Within PBE0-D4//rev-vdW-DF2, solid Ti(C13H19)2 (C13H19 has SMILES C=C(C)[CH-]C1=CCC2CC1C2(C)C) (molecular crystal, P212121, Z = 8 (primitive cell)) (remark: the same calculation in rev-vdW-DF2 missed its lab check on differences between like compounds) is found to have a static energy of sublimation ΔE_sub, phonons and molecular vibrations excluded of 110.2 kJ/mol, an estimated sublimation enthalpy ΔH_sub at 298 K (static ΔE_sub − 2RT) of 105.3 kJ/mol and a dispersion component (D4) of the static energy of sublimation of 136.9 kJ/mol.
the sublimation Na3(C7H18NSi)3(s) → Na3(C7H18NSi)3(g) (C7H18NSi has SMILES CC(C)(C)[N-][Si](C)(C)C) (crystalline molecular solid, P1̄, 2 formula units per primitive unit cell, crystallographic disorder removed in the model) was studied in rev-vdW-DF2 (remark: this method missed its lab check on differences between like compounds; this functional's sublimation energies depend on the pseudopotentials), where its static energy of sublimation ΔE_sub, phonons and molecular vibrations excluded equals 167.2 kJ/mol, its estimated sublimation enthalpy ΔH_sub at 298 K (static ΔE_sub − 2RT) equals 162.3 kJ/mol, its energy cost of breaking up the lattice into free molecules without geometry relaxation equals 176.4 kJ/mol and its monomer relaxation energy E(optimized) − E(crystal geometry) equals -9.2 kJ/mol.